DFT results

Compound; Symmetry; System; Functional; Remark; Result; lab value
zircon-type ScAsO4; I41/amd; -; r²SCAN's harmonic phonons, and in part a learned potential's expansion of a structure that it relaxed and DFT didn't; -; "band gap shift due to zero-point motion, with phonons from r2SCAN -642 meV; band gap renormalization at 300 K relative to the static lattice (r2SCAN phonons) -787 meV; slope of Eg(T) near 300 K with phonons from r2SCAN -0.972 meV/K"; -
Fe3 O8 Sr2(112); No. 2; -; DFT-r2SCAN; -; γ_surf 0.56 J/m^2; -
In5 La3 O12; No. 230; -; r²SCANh; -; magnetization M 0.00 μ_B/atom; -
Al4GeSb2Te; I-42m; temperature: 300; Boltzmann equation in the hybrid HSE06+D3; -; "average κL at 300 K (HSE06, BTE) 30.49 W/m·K; LTC in the most thermally resistive direction at 300 K from the phonon Boltzmann equation at the HSE06 level 28.84 W/m·K; anisotropy factor κ_lat(max)/κ_lat(min) at T = 300 K from the BTE with the HSE06 hybrid functional 1.09; average fractional linewidth Γ/ω at T = 300 K from the HSE06 phonon BTE 0.47 %; HSE06 BTE fraction of phonon thermal conductivity arising from intermode tunneling at 300 K 0.33 %"; -
Pd3Au2H; Imm2; -; DFT-r2SCAN; -; cell volume per atom 14.0 Å^3/atom; -
C2 Nb1 V2; No. 166; -; DFT-r2SCAN; -; "London magnetic penetration depth of the defect-free crystal (r2SCAN plus any SOC correction) 49 nm; intrinsic coherence length ξ0 (r²SCAN, SOC-corrected where applicable) 915 nm; λ × mean-squared phonon energy from r2SCAN (SOC correction included, if any) 816 meV²; r2SCAN logarithmically averaged phonon energy ħω_log, with the spin-orbit coupling correction if any 34.4 meV; defect-free depairing current density jdp 4.6 MA/cm²"; -
Ba5 Mo2 N7; No. 2; -; DFT-r2SCAN; -; "electronic part of the relative permittivity (εel) 5.91; min. optical phonon freq. (Γ point) 56 cm-1; highest Γ-point phonon frequency including LO–TO splitting 842 cm-1; lowest polar transverse optical phonon frequency ωTO 60 cm-1; zero-frequency birefringence 0.651"; -
Al1 Ge1 Re1; No. 129; carriers: holes; a thermal average over PBEsol's bands (fitted to HSE06's, with spin-orbit coupling); -; HSE06 hole conductivity mass m*_cond 0.355 m0; -
wurtzite-derived Mg2SbN3; Cmc21; -; DFT-r2SCAN; -; magnetization M 0.00 μ_B/atom; -
S1 Si1 Te1; No. 12; -; DFT-HSE06; -; calculated min. direct gap 2.55 eV; -
Co1 La1 N3; No. 12; -; DFT-r2SCAN; -; lattice thermal conductivity along the most conductive direction at 300 K (BTE, r2SCAN) 4.02 W/m·K; -
YCuSi2; C2/m; -; DFT-r2SCAN; -; "ρ 5.14 g/cm^3; ΔE vs. competing phases 50 meV atom⁻¹; E_coh per atom 4.95 eV per atom; total density of states (TDOS) at EF 0.14 per eV per atom"; -
Cd1 S4 Sr1 Zn2; No. 121; -; DFT-r2SCAN; -; ε∞ (r2SCAN) 5.01; -
Fe1 Ga1 La2 O6; No. 14; gap: own, wavelength: 413, thickness: 200; r²SCAN+U with independent particles and r²SCAN+U's gap, where absorption reaches 1 per μm; 0.49 eV above the gap; threshold energy hν for an absorption coefficient of 1 per micron 2.90 eV; -
Gd1 Na1 O6 Ti2; No. 26; -; HSE06, on the structure from r²SCAN+U; -; electronic part of the relative permittivity (εel) 4.93; -
Cr5SiB2; I4/mcm; -; DFT-r2SCAN; -; "charge-current spin polarization Pj (majority spin positive) 0.00 %; lowest Drude plasma frequency in any crystal direction 1.32 eV; intraband plasma frequency maximised over crystal directions 2.08 eV; ρλ product 31.1 10⁻¹⁶ Ω m²; minimum ρλ over the transport axes 25.3 10⁻¹⁶ Ω m²; ρ × λ (worst-case axis) 57.0 10⁻¹⁶ Ω m²"; -
B2 calcium telluride; -; -; PBE0; without LO-TO splitting; top zone-centre optical mode 81 cm-1; -
Ba3WO6; Fm-3m; -; r²SCAN with the gap of HSE06, with independent particles; -; max. principal RI (λ = 450 nm) 2.13; -
Os1 Ru2 V5(105); No. 139; -; r²SCAN+rVV10; -; γ_surf 3.61 J/m^2; -
Ge1 Rb1 S3 Tl1; No. 12; -; r²SCAN+rVV10; -; magnetization M 0.00 μ_B/atom; -
Cd2 Mg1 S1 Se2; No. 36; temperature: 300; Boltzmann equation in the hybrid HSE06; -; "orientation-averaged phonon thermal conductivity at 300 K calculated with the HSE06 hybrid functional 5.1 W/m·K; LTC in the most thermally resistive direction at 300 K from the phonon Boltzmann equation at the HSE06 level 4.64 W/m·K; anisotropy factor κ_lat(max)/κ_lat(min) at T = 300 K from the BTE with the HSE06 hybrid functional 1.18; average fractional linewidth Γ/ω at T = 300 K from the HSE06 phonon BTE 1.40 %; HSE06 BTE fraction of phonon thermal conductivity arising from intermode tunneling at 300 K 2.00 %"; -
Al2 Ga1 P3; No. 9; -; DFT-HSE06; -; "lattice contribution to the a-axis thermal conductivity at 300 K (HSE06 + BTE) 41.40 W/m·K; κL along b at 300 K (BTE, HSE06) 36.23 W/m·K; component of the lattice thermal conductivity tensor along c at 300 K (DFT-HSE06, BTE) 41.52 W/m·K; thermal-conductivity-weighted median phonon mean free path at 300 K from HSE06 BTE calculations 442.5 nm; average isotopically pure lattice thermal conductivity at 300 K (BTE, HSE06) 40.82 W/m·K; fraction of the scattering of heat-carrying phonons arising from four-phonon (4ph) processes in an HSE06 Boltzmann transport calculation at 300 K 5.0 %"; -
rocksalt strontium oxide; No. 225; -; HSE06 with independent particles; -; "Abbe number νd calculated with HSE06 bands 37.7; HSE06 high-frequency dielectric constant in the independent-particle approximation 3.23; α at 193 nm based on the HSE06 electronic structure 23.50 per μm"; electronic permittivity = 3.31 (square of refractive index, labelled sodium D line)
chalcopyrite-type CuPN2; -; -; PBEsol, with HSE06's band energies; -; "p-type weighted mobility μp(md*/m0)^(3/2) 200 cm2/V·s; hole mobility perpendicular to the c axis in a tetragonal, trigonal or hexagonal crystal 12 cm2/V·s"; -